Calculated properties

## monoclinic ZrO2 (space group P21/c), Os on Zr's site, charge +2, spin 1, about C1 symmetry, nucleus: Os with 7 O at 1.88 to 2.10 Å, part of the defect and with the most spin
HSE06 results
remark: transition-metal guests' couplings missed their lab check; the orbital term is left out, and may be large; the isotropic part lacks core polarization; in a test radical the isotropic part was over 25% off the all-electron value
axial ¹⁸⁹Os hyperfine coupling b (A∥ = a + 2b): 23.2 MHz

## 4H-SiC (space group P63mc), Os on Si's site, 4H polytype, charge +2, spin 1, on the quasi-cubic site of Si, about C3v symmetry, nucleus: Os with 4 C at 1.94 Å, part of the defect and with the most spin
PBEsol on HSE06 geometries results
remark: transition-metal guests' couplings missed their lab check; the orbital term is left out, and may be large; the isotropic part lacks core polarization
axial ¹⁸⁹Os hyperfine coupling b (A∥ = a + 2b): 4.31 MHz